Relaxed structures from a DFT study of these cases:
- solid Hg(C12H28NP2Se2)2 (C12H28NP2Se2 has SMILES CC(C)P(=[Se])(N=P([Se-])(C(C)C)C(C)C)C(C)C); molecular crystal
- gaseous Hg(C12H28NP2Se2)2 (C12H28NP2Se2 has SMILES CC(C)P(=[Se])(N=P([Se-])(C(C)C)C(C)C)C(C)C)

They can include metastable forms, forms that only their symmetry keeps from distorting, and reference structures, such as a clean host or a free molecule. Many lattices were held, and may come from another functional.

The crystal (Hg(C12H28NP2Se2)2), relaxed in rev-vdW-DF2 with the lattice free:
{"group": "P-1", "cell": {"a": 9.31, "b": 13.039, "c": 16.228, "alpha": 78.82, "beta": 77.63, "gamma": 70.39}, "sites": [["C", "2i", 0.0424, 0.7185, 0.7263], ["C", "2i", 0.0706, 0.0933, 0.0849], ["C", "2i", 0.0751, 0.7716, 0.5668], ["C", "2i", 0.0989, 0.8841, 0.9225], ["C", "2i", 0.1295, 0.773, 0.6489], ["C", "2i", 0.1606, 0.5654, 0.1606], ["C", "2i", 0.1816, 0.7606, 0.9412], ["C", "2i", 0.2162, 0.3457, 0.9383], ["C", "2i", 0.2174, 0.9706, 0.5662], ["C", "2i", 0.2197, 0.4732, 0.2307], ["C", "2i", 0.2231, 0.0838, 0.5751], ["C", "2i", 0.2322, 0.4085, 0.7018], ["C", "2i", 0.2475, 0.354, 0.4263], ["C", "2i", 0.3059, 0.4237, 0.8886], ["C", "2i", 0.324, 0.3674, 0.1949], ["C", "2i", 0.3656, 0.315, 0.7357], ["C", "2i", 0.3734, 0.4662, 0.9482], ["C", "2i", 0.379, 0.8935, 0.5387], ["C", "2i", 0.3796, 0.3986, 0.3789], ["C", "2i", 0.4033, 0.9097, 0.8406], ["C", "2i", 0.4233, 0.9564, 0.9156], ["C", "2i", 0.4576, 0.4287, 0.4403], ["C", "2i", 0.4819, 0.2586, 0.6636], ["C", "2i", 0.497, 0.0578, 0.2416], ["H", "2i", 0.0491, 0.1829, 0.4303], ["H", "2i", 0.0582, 0.6338, 0.7168], ["H", "2i", 0.0772, 0.6381, 0.1874], ["H", "2i", 0.081, 0.1324, 0.1369], ["H", "2i", 0.0823, 0.2365, 0.2656], ["H", "2i", 0.085, 0.7153, 0.7853], ["H", "2i", 0.0916, 0.6862, 0.5584], ["H", "2i", 0.1022, 0.5368, 0.1213], ["H", "2i", 0.1032, 0.9252, 0.9751], ["H", "2i", 0.1067, 0.1418, 0.5897], ["H", "2i", 0.1091, 0.7243, 0.9937], ["H", "2i", 0.1196, 0.4565, 0.275], ["H", "2i", 0.123, 0.3886, 0.9861], ["H", "2i", 0.13, 0.1263, 0.0245], ["H", "2i", 0.1309, 0.0047, 0.0977], ["H", "2i", 0.1377, 0.8077, 0.5093], ["H", "2i", 0.1442, 0.4461, 0.7536], ["H", "2i", 0.1452, 0.9803, 0.5175], ["H", "2i", 0.1519, 0.4183, 0.4573], ["H", "2i", 0.1629, 0.3153, 0.8977], ["H", "2i", 0.1741, 0.3762, 0.6649], ["H", "2i", 0.2006, 0.3205, 0.3845], ["H", "2i", 0.2009, 0.7185, 0.8852], ["H", "2i", 0.2286, 0.4948, 0.8533], ["H", "2i", 0.2547, 0.7285, 0.6451], ["H", "2i", 0.2558, 0.5914, 0.1188], ["H", "2i", 0.2644, 0.3446, 0.1526], ["H", "2i", 0.2738, 0.4736, 0.66], ["H", "2i", 0.2798, 0.5114, 0.9941], ["H", "2i", 0.2808, 0.1175, 0.5145], ["H", "2i", 0.2881, 0.0789, 0.6258], ["H", "2i", 0.2898, 0.2875, 0.4769], ["H", "2i", 0.2928, 0.2737, 0.9727], ["H", "2i", 0.2933, 0.744, 0.9619], ["H", "2i", 0.3183, 0.2529, 0.7786], ["H", "2i", 0.3502, 0.9364, 0.9754], ["H", "2i", 0.3536, 0.2977, 0.2453], ["H", "2i", 0.373, 0.4912, 0.478], ["H", "2i", 0.3755, 0.083, 0.2323], ["H", "2i", 0.3761, 0.8139, 0.5271], ["H", "2i", 0.3974, 0.0463, 0.9019], ["H", "2i", 0.4199, 0.234, 0.6238], ["H", "2i", 0.4315, 0.8156, 0.3117], ["H", "2i", 0.4324, 0.9316, 0.4785], ["H", "2i", 0.4324, 0.3786, 0.1573], ["H", "2i", 0.437, 0.819, 0.8542], ["H", "2i", 0.4385, 0.5219, 0.9128], ["H", "2i", 0.4486, 0.5382, 0.5938], ["H", "2i", 0.4518, 0.3973, 0.9839], ["H", "2i", 0.4543, 0.8784, 0.5866], ["H", "2i", 0.4554, 0.0782, 0.0739], ["H", "2i", 0.4559, 0.6863, 0.377], ["H", "2i", 0.4664, 0.0321, 0.7406], ["H", "2i", 0.4669, 0.3367, 0.3409], ["H", "2i", 0.4939, 0.644, 0.5151], ["H", "2i", 0.4965, 0.9038, 0.7052], ["Hg", "2i", 0.1372, 0.8244, 0.2528], ["N", "2i", 0.2004, 0.8974, 0.7441], ["N", "2i", 0.4715, 0.5422, 0.2463], ["P", "2i", 0.1154, 0.9125, 0.665], ["P", "2i", 0.2, 0.9484, 0.8261], ["P", "2i", 0.3172, 0.5184, 0.2985], ["P", "2i", 0.4605, 0.3613, 0.8039], ["Se", "2i", 0.1079, 0.1295, 0.8257], ["Se", "2i", 0.1335, 0.9915, 0.3288], ["Se", "2i", 0.1393, 0.6458, 0.3701], ["Se", "2i", 0.387, 0.7867, 0.1298]]}

A free molecule (24 C, 56 H, 1 Hg, 2 N, 4 P and 4 Se atoms), relaxed in rev-vdW-DF2:
91
pbc="F F F"
H -3.579 3.368 -2.027
H -4.701 2.885 -0.73
H -5.342 3.509 -2.272
H -5.124 2.183 -4.382
H -4.521 0.511 -4.383
H -3.384 1.867 -4.172
H -5.035 -2.766 -2.871
H -5.651 -1.103 -3.001
H -5.403 -1.836 -1.399
H -2.832 -2.445 -0.682
H -1.552 -1.989 -1.83
H -2.713 -3.27 -2.26
H -5.424 -1.533 4.295
H -4.621 0.053 4.307
H -3.656 -1.432 4.114
H -3.998 -2.9 1.964
H -5.031 -2.285 0.65
H -5.769 -2.824 2.18
H -4.704 3.366 2.791
H -5.522 1.792 2.909
H -5.159 2.487 1.311
H -2.521 2.775 0.638
H -1.326 2.167 1.807
H -2.327 3.581 2.219
H 4.305 -4.619 -0.194
H 5.022 -4.656 -1.82
H 3.278 -4.353 -1.626
H 5.445 -2.566 -3.127
H 4.845 -0.99 -2.55
H 3.691 -2.227 -3.109
H 5.179 -1.677 2.208
H 5.393 -3.294 1.495
H 4.67 -3.125 3.11
H 2.354 -2.389 3.451
H 1.31 -1.903 2.093
H 2.614 -0.822 2.636
H 5.382 1.026 -2.121
H 5.78 2.605 -1.403
H 5.069 2.524 -3.03
H 2.686 2.078 -3.41
H 1.568 1.725 -2.069
H 2.738 0.492 -2.592
H 4.837 4.055 0.269
H 5.526 4.006 1.907
H 3.761 3.919 1.684
H 5.666 1.881 3.219
H 4.887 0.39 2.63
H 3.885 1.76 3.172
H -5.579 1.029 -2.163
H -3.193 -1.077 -3.422
H -5.698 -0.333 2.069
H -3.093 1.465 3.37
H 5.514 -2.46 -0.637
H 2.924 -3.583 1.297
H 3.363 3.196 -1.245
H 5.763 1.765 0.73
N -3.917 0.242 -0.032
N 3.917 -0.242 0.032
Se -1.396 1.206 -1.964
Se -1.565 -1.023 1.939
Se 1.37 -2.04 -1.105
Se 1.592 1.857 1.13
C -4.55 2.892 -1.818
C -4.392 1.501 -3.921
C -4.993 -1.762 -2.417
C -2.604 -2.299 -1.75
C -4.607 -0.946 3.847
C -4.9 -2.309 1.74
C -4.777 2.365 2.336
C -2.33 2.604 1.709
C 4.27 -4.155 -1.19
C 4.637 -2.068 -2.568
C 4.722 -2.672 2.107
C 2.34 -1.877 2.476
C 5.048 2.07 -2.026
C 2.594 1.573 -2.435
C 4.728 3.6 1.264
C 4.813 1.485 2.646
C -4.597 1.479 -2.403
C -3.539 -1.272 -2.392
C -4.783 -0.9 2.326
C -3.395 1.7 2.334
C 4.555 -2.65 -1.154
C 3.31 -2.572 1.516
C 3.625 2.144 -1.459
C 4.826 2.072 1.231
P -3.397 0.367 -1.539
P -3.442 0.055 1.482
P 3.328 -1.718 -0.128
P 3.511 1.297 0.185
Hg 0 0 0
